DFT results

compound	system	theory	remark	result
rhodium adatoms on the (100) face of rhodium	1.16 nm² cell	rev-vdW-DF2	not checked against measurements	adsorbate formation energy averaged over the layer, 0.9 nm⁻², taking Rh(s) as the zero of energy for Rh 0.83 eV; adsorbate formation energy averaged over the layer, 13.8 nm⁻², taking Rh(s) as the zero of energy for Rh 0.00 eV; adsorbate formation energy averaged over the layer, 17.2 nm⁻², taking Rh(s) as the zero of energy for Rh 0.11 eV
reaction NH$_3$* → NH$_2$* + H* on Ru(0001) precovered with 1.3 COD per nm²	1.59 nm² cell, cod: 1,5-cyclooctadiene	optB88-vdW//rev-vdW-DF2	the same calculation in rev-vdW-DF2 missed its lab check on clean surfaces' barriers; any barrier to entering the layer is left out	E$_a$,app (from the gas-phase reactant) 0.36 eV